Task: estimate the DFT-r2SCAN result for BaLa2CoS5 [I4/mcm].
Answer: electron effective mass 3.20 m_e

Task: estimate the DFT-r2SCAN result for Y2NiIrB2N2 [P-4m2].
Answer: quadrupole coupling size (B) 1.07 MHz and highest NQR line (B) 0.577 MHz

Q: What does DFT-r2SCAN give for Sr2PdAuGa4 [Amm2]?
A: The field gradient Vzz (Au) is -13.5 ×10²¹ V/m² and the field gradient's asymmetry (Au) is 0.98.

Q: What does DFT-HSE06 give for interstitial H in Al6Ge5 [R-3c]?
A: The transition level above valence band (+1/-1) is 0.54 eV and the transition level below conduction band (+1/-1) is 0.28 eV.